Calculated properties

DFT (PBE) run on Ta4NbWCN5 (space group Pm, No. 6), +2.25% axial strain in the [010] direction finished: a = 5.187 Å, cell parameter along the b axis = 2.979 Å, lattice constant c = 9.085 Å, ρ_calc = 12.81 g cm⁻³, mean distance to the closest neighbouring atom = 2.079 Å, d_min(W–first shell) = 2.009 Å